{"formula": "Rh7Pt2", "sg": "P-31m", "case": "(0001) surface, 6.6 Å film", "xc": "GGA-PBEsol", "surface energy [J/m²]": 2.57}
{"formula": "Cr", "sg": "Pm-3n", "xc": "r²SCAN+rVV10", "density of states within about 0.4 eV of the Fermi level [states/eV per atom]": 0.715}
{"formula": "rhombohedral Ba2AuN", "sg": "R3m", "xc": "r²SCAN", "lattice constant a [Å]": 4.047, "lattice constant c [Å]": 23.79, "density [g/cm³]": 7.169, "mean distance to the nearest neighbour [Å]": 2.929, "shortest distance between two atoms [Å]": 2.772}
{"formula": "hexagonal HfZr2 (10-10)", "sg": "P6/mmm", "case": "8.6 Å thick film", "xc": "r²SCAN", "work function [eV]": 3.22}
{"formula": "MgLaPtGe2", "sg": "I-4m2", "case": "neutral La vacancy, 25-atom cell", "xc": "vdW-DF3-opt2", "density of states within about 0.4 eV of the Fermi level [states/eV per atom]": 0.339}
{"formula": "rhombohedral InBP2 (11-20)", "sg": "R3m", "case": "7.3 Å thick film", "xc": "GGA-PBEsol", "surface energy [J/m²]": 0.19}
{"formula": "tetragonal CaNi2SiAs", "sg": "I4mm", "case": "neutral As_Ni defect, supercell size: 25 atoms, reference: pure elements", "xc": "PET-OMat-S (machine-learned potential)", "formation energy [eV]": 1.94}
{"formula": "hexagonal TaNb3Cr3", "sg": "P6mm", "xc": "r²SCAN", "density of states within about 0.4 eV of the Fermi level [states/eV per atom]": 0.869, "energy of mixing from Ta4Cr3 and Nb4Cr3 in the P6/mmm structure [meV/atom]": 1.143}
{"formula": "γ-InSe", "sg": "R3m", "case": "sheet, 2 layers", "measured": "bulk InSe (rhombohedral, R3m): smallest direct gap 1.35 eV", "xc": "PBEsol+D3(BJ)", "calculated smallest direct gap [eV]": 1.069}
{"formula": "monoclinic Hf4Zr4CN7", "sg": "Cm", "case": "neutral v_Zr defect (site 3 of 4), supercell size: 48 atoms, reference: pure elements", "xc": "HSE", "remark": "doubtful: it includes the strain energy of another functional's geometry", "formation energy [eV]": 2.69}
{"formula": "rhombohedral MgCd2Hg2Te5 (11-20)", "sg": "R3m", "case": "6.9 Å thick film", "xc": "GGA-PBEsol", "ionization potential [eV]": 5.16}
{"formula": "YSc2Pd4Zn", "sg": "R-3m", "xc": "PET-OMAD-S (machine-learned potential)", "shear modulus (Hill average) [GPa]": 25.15, "Young's modulus (Hill average) [GPa]": 69.40, "elastic constant C11 [GPa]": 164.4, "elastic constant C12 [GPa]": 85.53, "elastic constant C13 [GPa]": 75.89, "elastic constant C33 [GPa]": 100.3}
{"formula": "rhombohedral cesium hexafluoroiodate(V)", "sg": "R-3", "case": "(11-20) face, 4.1 Å thick film", "xc": "AM05", "ionization potential [eV]": 7.34}
{"formula": "B2 ruthenium monoaluminide", "sg": "Pm-3m", "case": "Hf_Al defect, on 1 of 16 sublattice sites", "xc": "AM05", "remark": "doubtful: it includes the strain energy of another functional's geometry", "substitution energy [eV]": -0.41}
{"formula": "Ti4Nb3", "sg": "I4/mmm", "case": "(001) surface, 11.1 Å film", "xc": "HSE", "work function [eV]": 3.69}
{"formula": "hexagonal FrSnAs (10-10)", "sg": "P6_3mc", "case": "14.6 Å thick film", "xc": "HISS+SOC", "remark": "doubtful: it includes the strain energy of another functional's geometry", "surface energy [J/m²]": 0.43}
{"formula": "Ba2In2O5", "sg": "Pmm2", "case": "neutral Ba vacancy, 36-atom cell", "xc": "r²SCAN", "remark": "doubtful: the moment doesn't fit the electron count, so bands are partly filled on this k-mesh", "net spin moment of the cell [μB]": 1.556, "largest spin moment on one atom [μB]": 0.341}
{"formula": "ZrSnTeS3", "case": "Bi substituting for S (site 1 of 3) in a sheet, 1 in 18", "xc": "r²SCAN", "calculated gap between filled and empty levels [eV]": 0.000}
{"formula": "tetragonal ZrAg4 (110)", "sg": "I4/m", "case": "4.6 Å thick film", "xc": "v2-sregTM", "density of states within about 0.2 eV of the Fermi level [states/eV per atom]": 0.714}
{"formula": "Hf2ZrPdNiCuAl3", "sg": "Pm", "xc": "BEEF-vdW", "formation energy [eV per atom]": -0.57}
{"formula": "AlIn2Se3", "sg": "P1", "xc": "HSE06+D3", "lattice constant a [Å]": 6.793, "lattice constant b [Å]": 6.794, "lattice constant c [Å]": 8.825, "density [g/cm³]": 4.807, "mean distance to the nearest neighbour [Å]": 2.492, "mean spacing of the layers [Å]": 8.531}
{"formula": "trigonal ordered Cd0.75Zn0.25S", "sg": "P3m1", "case": "As_S defect (site 5 of 8), on 1 of 24 sublattice sites", "xc": "LDA", "net spin moment of the cell [μB]": 0.982, "largest spin moment on one atom [μB]": 0.474}
{"formula": "hexagonal Pt3In (0001)", "sg": "P6_3/mmc", "case": "11.5 Å thick film", "xc": "r²SCAN", "surface energy [J/m²]": 1.43}
{"formula": "IrGe2", "sg": "Fm-3m", "case": "(110) surface, 16.7 Å film", "xc": "r²SCAN+SOC", "remark": "doubtful: it includes the strain energy of another functional's geometry", "surface energy [J/m²]": 1.12}